Calculated properties

NiRuMo (C2/m, monoclinic), (1 0 0) surface, slab thickness = 9.3 Å; r2SCAN+rVV10; near-Fermi-level density of states (DOS, window half-width ≈ 0.2 eV): 0.938 states/eV per atom
NbTaN₂ (P6̄m2, hexagonal), (112̄0) surface, slab thickness = 4.4 Å; DFT-PBEsol; near-Fermi-level density of states (DOS, window half-width ≈ 0.2 eV): 0.727 states/eV per atom
rutile VO₂, (0 0 1) surface, slab thickness = 4.2 Å; DFT-PBEsol; near-Fermi-level density of states (DOS, window half-width ≈ 0.2 eV): 0.363 states/eV per atom; spin polarisation near the Fermi level: 97.68 %; maximum local spin moment: 0.577 μ_B
InAlPSb (P3m1); DFT-PBE; near-Fermi-level density of states (DOS, window half-width ≈ 0.2 eV): 0.081 states/eV per atom